When Ta4C2SbAs (11-20) [P-6m2, no. 187] (d_slab = 5.0 Å) is calculated with PBEsol, the density of states within about 0.2 eV of the Fermi level is 0.627 states/eV per atom.
We ran r²SCAN on In-site Mg (Mg(In)) in Ga2InLa4 [R-3m, no. 166] (1 of 4 replaced) and found that its density of states within about 0.4 eV of the Fermi level is 0.878 states/eV per atom.
When MgRbSbBr6 [P312, no. 149] is calculated with PBEsol+D3, the mean electron effective mass is 1.21 electron masses.
We ran MACE-MPA-0 (machine-learned potential) on Ga3In2NiY3 (10-10) [P-62m, no. 189] (d_slab = 18.4 Å) and found that its surface energy is 0.81 J/m².
When VMo2Se5Te [Cm, no. 8] is calculated with LDA, the net magnetic moment is 0.06 μB per atom.
When the neutral B interstitial (B(i)) in SnPt5 [C2/m, no. 12] (36-atom cell, Pt-rich growth conditions) is calculated with HSE06 (remark: doubtful: it includes the strain energy of another functional's geometry), the formation energy is -0.66 eV.
When Ga-site Ge (Ge(Ga)) (next to 1 P and 3 Sb) in ordered GaP0.375As0.25Sb0.375 [P3m1, no. 156] (1 of 24 replaced) is calculated with r²SCAN, the lattice constant a is 4.072 Å, the lattice constant c is 26.85 Å, the mean distance from the doped site to its 4 nearest neighbours is 2.546 Å and the change in volume per atom is 0.426 %.
When a neutral missing Ga atom (V(Ga)) (9-fold site) in Ga6NiCa [P4/mmm, no. 123] (32-atom host supercell, chemical potentials taken from the elemental phases) is calculated with PBEsol, the formation energy is 1.22 eV.
When ordered Cs2PdTe0.5Se1.5 [Pm, no. 6] is calculated with MACE-MPA-0 (machine-learned potential) (remark: doubtful: the cell and its end members may not have kept one structure), the energy of mixing from Cs2PdTe2 and Cs2PdSe2 in the Pbam structure is 5.574 meV/atom.
When Ag-site Hg (Hg(Ag)) in BiAgF5 [C2/c, no. 15] (1 of 4 replaced) is calculated with HSE06, the substitution energy is -1.16 eV.
When Ir2ZrSi [Cmcm, no. 63] is calculated with r2SCAN+SOC, the formation energy is -1.00 eV per atom.
When SrS3 (010) [Aea2, no. 41] (d_slab = 8.1 Å) is calculated with HSE06, the ionization potential is 5.64 eV.
When AgBO2 [I-42d, no. 122] is calculated with PBEsol, the formation energy is -1.44 eV per atom.
We ran HSE06 on Ag3Gd3SiGe2 [P-6, no. 174] and found that its density of states within about 0.4 eV of the Fermi level is 0.133 states/eV per atom, its spin polarisation near the Fermi level is 4.43 % and its largest spin moment on one atom is 7.089 μB.
When Ni8Sb [I4/mmm, no. 139] is calculated with PBEsol, the elastic constant C13 is 174.5 GPa, the elastic constant C33 is 287.6 GPa, the elastic constant C44 is 109.0 GPa, the largest spin moment on one atom is 0.298 μB, the Poisson's ratio (Hill average) is 0.332 and the longitudinal speed of sound in a polycrystal is 5.744 km/s.
We ran MGGAC on the (100) surface of SrScSb [P4/nmm] (11.3 Å film) and found that its ionization potential is 3.49 eV.